First-principles data

When NaGeAs (P63mc) is calculated with r²SCAN+rVV10, the formation energy is -0.35 eV/atom.

When rhombohedral BaCaNCl (#160) is calculated with r²SCAN+rVV10, the magnetic moment per atom is 0.00 μB/atom.

When tetragonal Mg<sub>2</sub>Mn<sub>3</sub>Se<sub>3</sub>S<sub>2</sub> (#139) is calculated with hybrid DFT (HSE06), the computed lowest direct bandgap is 2.80 eV.

We ran hybrid DFT (HSE06) on trigonal Li<sub>3</sub>ScP<sub>2</sub> (#164) and found that its computed lowest direct bandgap is 1.63 eV.

When orthorhombic NaCaTaS<sub>4</sub> (#62) is calculated with r²SCAN+rVV10, the average volume per atom is 26.2 Å3/atom.

We ran r²SCAN+rVV10 on rhombohedral lutetium oxyiodide (LuOI) (#166) and found that its computed band gap is 2.38 eV.

When Tl5Te3 (I4/mcm) is calculated with r²SCAN+rVV10, the crystal density is 8.82 g/cm^3, the energy relative to competing phases is 35 meV/atom, the cohesion energy is 2.71 eV/atom and the DOS at the Fermi level is 0.37 per eV per atom. Experiment gives Tl5Te3 (I4/mcm) a density of 9.29 g/cm³ (Cr5B3 type, X-ray density, X-ray diffraction).

When tetragonal Na<sub>2</sub>TiNiH<sub>6</sub> (#99) is calculated with r²SCAN+rVV10, the computed band gap is 0.00 eV.